Simulation summary

[r²SCAN] Ag3CuF8 in R-3m, at 300 K: third-order force as a percentage of the second-order force for classical thermal displacements = 23, percent 4-phonon contribution to τ⁻¹ of heat-carrying phonons = 16, percentage of κ_lat carried by phonon coherences = 19
[r2SCAN+U] rhombohedral B3O9Sr3V in R-3, at 300 K: third-order force as a percentage of the second-order force for classical thermal displacements = 13, percent 4-phonon contribution to τ⁻¹ of heat-carrying phonons = 5, percentage of κ_lat carried by phonon coherences = 21
[r2SCAN+U] tetragonal InMoO6Sn in P42nm, at 300 K: third-order force as a percentage of the second-order force for classical thermal displacements = 14, percent 4-phonon contribution to τ⁻¹ of heat-carrying phonons = 4, percentage of κ_lat carried by phonon coherences = 3
[r2SCAN+rVV10] Bi2MgTe4 in R-3m, at 300 K: third-order force as a percentage of the second-order force for classical thermal displacements = 21, percent 4-phonon contribution to τ⁻¹ of heat-carrying phonons = 9, percentage of κ_lat carried by phonon coherences = 8
[r²SCAN] orthorhombic MgS3Zn2 in Cmc21, at 300 K: third-order force as a percentage of the second-order force for classical thermal displacements = 21, percent 4-phonon contribution to τ⁻¹ of heat-carrying phonons = 10, percentage of κ_lat carried by phonon coherences = 1
[r2SCAN+rVV10] InGaAs2 in I-42d, at 600 K: third-order force as a percentage of the second-order force for classical thermal displacements = 24, percent 4-phonon contribution to τ⁻¹ of heat-carrying phonons = 18, percentage of κ_lat carried by phonon coherences = 2
[r²SCAN] orthorhombic AuGeS in Pmn21, at 600 K: third-order force as a percentage of the second-order force for classical thermal displacements = 30, percent 4-phonon contribution to τ⁻¹ of heat-carrying phonons = 16, percentage of κ_lat carried by phonon coherences = 8
[r²SCAN] Ba5B4TeO14 in P4/mnc, at 300 K: third-order force as a percentage of the second-order force for classical thermal displacements = 14, percent 4-phonon contribution to τ⁻¹ of heat-carrying phonons = 25, percentage of κ_lat carried by phonon coherences = 39
[r²SCAN] ZnP2S6 in C2/c, at 300 K: third-order force as a percentage of the second-order force for classical thermal displacements = 17, percent 4-phonon contribution to τ⁻¹ of heat-carrying phonons = 12, percentage of κ_lat carried by phonon coherences = 6
[r2SCAN+U] orthorhombic AlCo2O4 in Imma, at 300 K: third-order force as a percentage of the second-order force for classical thermal displacements = 14, percent 4-phonon contribution to τ⁻¹ of heat-carrying phonons = 2, percentage of κ_lat carried by phonon coherences = 1
[r²SCAN] MgIrO4 in Pnc2, at 300 K: third-order force as a percentage of the second-order force for classical thermal displacements = 14, percent 4-phonon contribution to τ⁻¹ of heat-carrying phonons = 3, percentage of κ_lat carried by phonon coherences = 1
[r²SCAN] monoclinic AuO6PdTe in C2/c, at 300 K: third-order force as a percentage of the second-order force for classical thermal displacements = 15, percent 4-phonon contribution to τ⁻¹ of heat-carrying phonons = 4, percentage of κ_lat carried by phonon coherences = 2
[r2SCAN+rVV10] monoclinic NiPtS4 in P2/m, at 300 K: third-order force as a percentage of the second-order force for classical thermal displacements = 14, percent 4-phonon contribution to τ⁻¹ of heat-carrying phonons = 5, percentage of κ_lat carried by phonon coherences = 0.00
[r²SCAN] monoclinic AuS3ScSr in P21/m, at 600 K: third-order force as a percentage of the second-order force for classical thermal displacements = 28, percent 4-phonon contribution to τ⁻¹ of heat-carrying phonons = 23, percentage of κ_lat carried by phonon coherences = 24
[r2SCAN+U] Li2CoW2O8 in P-1, at 300 K: third-order force as a percentage of the second-order force for classical thermal displacements = 15, percent 4-phonon contribution to τ⁻¹ of heat-carrying phonons = 7, percentage of κ_lat carried by phonon coherences = 7
[r2SCAN+U] triclinic CaCoO8P2Sr in P-1, at 300 K: third-order force as a percentage of the second-order force for classical thermal displacements = 14, percent 4-phonon contribution to τ⁻¹ of heat-carrying phonons = 11, percentage of κ_lat carried by phonon coherences = 20
[r²SCAN] TaN in P-62m, at 300 K: third-order force as a percentage of the second-order force for classical thermal displacements = 11, percent 4-phonon contribution to τ⁻¹ of heat-carrying phonons = 14, percentage of κ_lat carried by phonon coherences = 0.00
[r2SCAN+rVV10] orthorhombic Ba3In2P4 in Pnnm, at 300 K: third-order force as a percentage of the second-order force for classical thermal displacements = 20, percent 4-phonon contribution to τ⁻¹ of heat-carrying phonons = 5, percentage of κ_lat carried by phonon coherences = 4
[r²SCAN] monoclinic MgO4Zn3 in Cm, at 600 K: third-order force as a percentage of the second-order force for classical thermal displacements = 30, percent 4-phonon contribution to τ⁻¹ of heat-carrying phonons = 16, percentage of κ_lat carried by phonon coherences = 3
[r²SCAN] triclinic Li4MoO5 in P-1, at 300 K: third-order force as a percentage of the second-order force for classical thermal displacements = 17, percent 4-phonon contribution to τ⁻¹ of heat-carrying phonons = 16, percentage of κ_lat carried by phonon coherences = 27
[r²SCAN] monoclinic BiRuTe in P21/c, at 300 K: third-order force as a percentage of the second-order force for classical thermal displacements = 14, percent 4-phonon contribution to τ⁻¹ of heat-carrying phonons = 2, percentage of κ_lat carried by phonon coherences = 1
[r2SCAN+U+rVV10] triclinic nickel(II) hexafluoroantimonate in P-1, at 300 K: third-order force as a percentage of the second-order force for classical thermal displacements = 17, percent 4-phonon contribution to τ⁻¹ of heat-carrying phonons = 16, percentage of κ_lat carried by phonon coherences = 13
[r2SCAN+rVV10] BiGeTe3 in P-31m, at 300 K: third-order force as a percentage of the second-order force for classical thermal displacements = 20, percent 4-phonon contribution to τ⁻¹ of heat-carrying phonons = 8, percentage of κ_lat carried by phonon coherences = 4
[r²SCAN] La4VOSe6 in P63mc, at 600 K: third-order force as a percentage of the second-order force for classical thermal displacements = 24, percent 4-phonon contribution to τ⁻¹ of heat-carrying phonons = 28, percentage of κ_lat carried by phonon coherences = 50